Formula & Symmetry & System & Method & Remark & Result \\
\hline
amorphous SiO2 of low density & - & reaction Si-O + HCl → Si-Cl + H-O of one molecule with one Si-O bond, at one 1.63 Å bond picked as typical, with the attacked Si bonded to 4 O, and the leaving O to 2 Si at an angle of 127° to the bond, at the transition state & r2SCAN+rVV10 & the glass is a bond-switching model & distance from the attacked Si to the leaving O 2.17 Å; distance from the attacked Si to the molecule's Cl 2.15 Å; distance from the molecule's Cl to the transferred H 2.04 Å; distance from the leaving O to the transferred H 0.98 Å \\
monoclinic ZrO2 & P21/c, No. 14 & zirconium-site cadmium, charge -1, spin 1/2, about C1 symmetry, nucleus: Zr with 7 O at 2.06 to 2.29 Å, 2.15 Å from the atom with the most spin & r2SCAN on HSE06 geometries & this charge is never the stable one; the isotropic part lacks core polarization; in a test radical the isotropic part was over 25% off the all-electron value & axial ⁹¹Zr hyperfine coupling b (A∥ = a + 2b) 0.55 MHz \\
metal-ferroelectric-metal stack of (001)-oriented P4mm BaTiO3 and Pt(001) electrodes at zero bias & - & 17 cation planes thick, ending in BaO, fcc Pt strained to fit the film, abrupt single-domain model, with Sr in place of all the outermost cations at its top interface, polarized away from the top interface, planes counted from the interface that the polarization points away from & r2SCAN+rVV10 & not checked against measurements & mean cation Bader charge in cation plane 7 1.56 e; mean cation Bader charge in cation plane 8 2.28 e; mean cation Bader charge in cation plane 9 1.56 e; mean cation Bader charge in cation plane 10 2.28 e; mean cation Bader charge in cation plane 11 1.56 e; mean cation Bader charge in cation plane 12 2.28 e \\
p(2×2)-O on Ir(111) at a quarter monolayer in fcc hollows & - & band of the bend of CH bonded to two C and Ru (mixed with the bend of OH bonded to two Ir; the 7th highest in wavenumber of 7 such; one mode per cell) at the reacting site after the step RuCp2 → C10H9Ru* + H* (RuCp2 dissociates at a C-H bond of a ring), 1.0 nm² cell & r2SCAN+rVV10 & not checked against measurements; the product may have lower forms & infrared intensity (per cell, field normal to the surface) 3.5 km/mol \\
AlN & - & aluminum-site manganese, charge -1, spin 5/2, about C3v symmetry, nucleus: N with 4 Al at 1.89 to 1.90 Å, 3.09 Å from the atom with the most spin & r2SCAN on HSE06 geometries & - & quadrupole coupling eQVzz/h of ¹⁴N -0.02 MHz; net spin on the atom (in its Voronoi cell) 0.016 electrons \\
interstitial hydrogen in amorphous indium silicon zinc oxide (In:Si:Zn = 3:1:2) & - & mean over samples, Fermi level at the conduction band minimum, against ½H2 & HISS & a learned potential made the glass; not checked against measurements & formation energy at the most stable site (charge +1) -0.73 eV; formation energy at the most stable site (charge -1, counting only the hydride at -1) 0.03 eV \\
Al-doped t-ZrO2 (P42/nmc, 6.25% cation substitution, 1.56% of O sites vacant for charge compensation, dopants filling successive cation planes normal to the polar-phase c axis) & - & stress-free, Zr30Al2O63 cell & r2SCAN meta-GGA & not checked against measurements & mean optical permittivity 4.95 \\
reaction CO* → C* + O* on Si-terminated HfSi(210) (axes b < c < a) & - & - & r2SCAN+rVV10//rev-vdW-DF2 & the same calculation in rev-vdW-DF2 missed its lab check; the surface itself rearranges & activation barrier from the adsorbed reactant 1.66 eV; energy of the transition state relative to the gas-phase reactant 0.15 eV \\